Simulation summary

the decomposition of surface-bound MoO2Br2 to surface-bound MoO2Br and Br on Mo(110) with 14.3 coadsorbed Al atoms per nm² (simulation cell of 1.12 nm² in the surface plane) was studied in harmonic transition-state theory on RPBE//rev-vdW-DF2 (remark: may be too fast, as any rise to the separated fragments isn't counted), where its log10 of the reaction probability per gas-surface collision at 300 °C equals 0.0.
Within harmonic transition-state theory on rev-vdW-DF2, the reaction (CH3)3CNH2* → CH3C(CH2)(CH3)NH2* + H* on Ru(0001) precovered with 5.9 CH3 per nm² (1.02 nm² cell) (remark: this method missed its lab check on clean surfaces' barriers; any barrier to entering the layer is left out; may be too fast, as any rise to the separated fragments isn't counted) is found to have a common logarithm of the reaction probability per surface collision from the gas phase at 300 °C, layer blocking not included of -5.1.